DFT results

With r2SCAN+rVV10 with HSE06 band edges, we obtain for orthorhombic BaNb<sub>2</sub>O<sub>6</sub> (010) grown on antifluorite K<sub>2</sub>S (110) a valence band offset E<sub>v</sub>(BaNb<sub>2</sub>O<sub>6</sub>) − E<sub>v</sub>(K<sub>2</sub>S) of -2.50 eV and a conduction band offset E<sub>c</sub>(BaNb<sub>2</sub>O<sub>6</sub>) − E<sub>c</sub>(K<sub>2</sub>S) of -1.51 eV. With r2SCAN+rVV10, we obtain for a film of bcc Ta (111) on cubic Cs<sub>2</sub>SnCl<sub>6</sub> (111), coincidence cell 3 (remark: this method failed a lab check: work of separation) a W<sub>sep</sub> of 1.64 J m-2. With r2SCAN, we obtain for TaSi2 on AlSb(001) an interfacial energy of 1.80 J m-2. With r2SCAN+rVV10, we obtain for a film of cubic SrN<sub>2</sub>O<sub>6</sub> (100) on rhombohedral NaLuS<sub>2</sub> (10-14) a W<sub>sep</sub> of 0.456 J m-2, a minimum atom–atom distance between film and substrate of 2.33 Å and an interface dipole potential of 0.311 eV. With r2SCAN+rVV10, we obtain for P42/mnm NiF2(100) on P42/mnm TiO2(100) a W<sub>sep</sub> of 2.26 J m-2, a minimum atom–atom distance between film and substrate of 1.96 Å and an interface dipole potential of 0.469 eV. Calculations on a film of tetragonal LiOH (001) on cubic BaO (100) with r2SCAN+rVV10 yield a W<sub>sep</sub> of 0.654 J m-2, a minimum atom–atom distance between film and substrate of 1.62 Å and an interface dipole potential of -0.404 eV. Calculations on orthorhombic SrCO<sub>3</sub> (001) grown on hexagonal MoTe<sub>2</sub> (0001) with r2SCAN+rVV10 with HSE06 band edges yield a valence band offset E<sub>v</sub>(SrCO<sub>3</sub>) − E<sub>v</sub>(MoTe<sub>2</sub>) of -1.46 eV and a conduction band offset E<sub>c</sub>(SrCO<sub>3</sub>) − E<sub>c</sub>(MoTe<sub>2</sub>) of 3.73 eV. With r2SCAN+rVV10, we obtain for a film of cubic TiC (100) on tetragonal CdZnTe<sub>2</sub> (112) [zincblende (110)] a minimum atom–atom distance between film and substrate of 2.12 Å and an interface dipole potential of -0.601 eV. With r2SCAN+rVV10, we obtain for P-3m1 SrZn2As2(0001) on P63/mmc MoSe2(0001) a W<sub>sep</sub> of 0.373 J m-2, a minimum atom–atom distance between film and substrate of 2.92 Å and an interface dipole potential of 0.109 eV. Calculations on a Hf<sub>3</sub>Nb electrode on a-HfO<sub>2</sub> with r2SCAN with HSE06 band edges (remark: a learned potential made the glass; doubtful) yield a p-type barrier height of 4.30 eV. Calculations on a film of bcc Li (110) on cubic YSe (100), coincidence cell 2 with r2SCAN+rVV10 yield a W<sub>sep</sub> of 0.805 J m-2, a minimum atom–atom distance between film and substrate of 2.49 Å and a contact potential difference Φ(Li) − Φ(YSe) of 0.580 eV. Calculations on IrSb (#194) with r2SCAN+rVV10 yield a crystallographic density D<sub>x</sub> of 13.48 g cm⁻³, an energy relative to the most stable decomposition products of 100 meV atom⁻¹, a cohesive energy of 5.42 eV atom⁻¹ and a total DOS at the Fermi energy of 0.44 per eV per atom. Calculations on LiN3 (C2/m) with DD-r2SCANH yield a DD-r2SCANH minimum direct gap minus fundamental gap of 0.52 eV. With r2SCAN+rVV10 with HSE06 band edges, we obtain for orthorhombic AlInN<sub>2</sub> (010) [wurtzite (10-10)] grown on tetragonal CaHCl (001) a valence band offset E<sub>v</sub>(AlInN<sub>2</sub>) − E<sub>v</sub>(CaHCl) of 1.37 eV and a conduction band offset E<sub>c</sub>(AlInN<sub>2</sub>) − E<sub>c</sub>(CaHCl) of -1.03 eV. With r2SCAN+rVV10 with HSE06 band edges, we obtain for R-3m Ca2Pt3O8(0001) on P-3m1 SnS2(0001) a valence band offset E<sub>v</sub>(Ca<sub>2</sub>Pt<sub>3</sub>O<sub>8</sub>) − E<sub>v</sub>(SnS<sub>2</sub>) of 1.03 eV and a conduction band offset E<sub>c</sub>(Ca<sub>2</sub>Pt<sub>3</sub>O<sub>8</sub>) − E<sub>c</sub>(SnS<sub>2</sub>) of 1.71 eV. With r2SCAN+rVV10, we obtain for a film of bcc Na (100) on cubic LaN (100) a minimum atom–atom distance between film and substrate of 2.60 Å and an interface dipole potential of 0.360 eV. Calculations on Nb<sub>5</sub>Sn (#12) with r2SCAN yield an E<sub>form</sub> of -0.08 eV atom⁻¹. With r2SCAN+rVV10 with HSE06 band edges, we obtain for monolayer phosphorene stacked on monolayer MoTe<sub>2</sub> a conduction band offset E<sub>c</sub>(phosphorene) − E<sub>c</sub>(MoTe<sub>2</sub>) of -0.0495 eV. Calculations on Ca<sub>4</sub>OS<sub>3</sub> (#31) with HSE06 yield a theoretical energy band gap of 3.90 eV. Calculations on a film of cubic NiAl (110) on cubic ZnS (110) with r2SCAN+rVV10 (remark: this method failed a lab check: work of separation) yield a W<sub>sep</sub> of 0.892 J m-2. With HSE06 with r2SCAN's spin-orbit shift, we obtain for monolayer SnS<sub>2</sub> stacked on monolayer MoS<sub>2</sub> a theoretical band gap of MoS<sub>2</sub> of 2.07 eV and a theoretical band gap of SnS<sub>2</sub> of 2.46 eV. Calculations on a Ti<sub>3</sub>Ru electrode on a-Al<sub>2</sub>O<sub>3</sub> with r2SCAN (remark: a learned potential made the glass; this method failed a lab check: effective work function on HfO₂) yield an effective workfunction Φ<sub>eff</sub> of 3.67 eV. Calculations on R-3c Ga2O3(0001) on P-3m1 BaMg2Sb2(0001) with r2SCAN+rVV10 with HSE06 band edges yield a valence band offset E<sub>v</sub>(Ga<sub>2</sub>O<sub>3</sub>) − E<sub>v</sub>(BaMg<sub>2</sub>Sb<sub>2</sub>) of -3.55 eV and a conduction band offset E<sub>c</sub>(Ga<sub>2</sub>O<sub>3</sub>) − E<sub>c</sub>(BaMg<sub>2</sub>Sb<sub>2</sub>) of -0.0860 eV. With r2SCAN+rVV10, we obtain for a film of cubic MgSe (100) on tetragonal CuGaS<sub>2</sub> (110) a W<sub>sep</sub> of 0.579 J m-2, a minimum atom–atom distance between film and substrate of 2.45 Å and an interface dipole potential of -1.31 eV.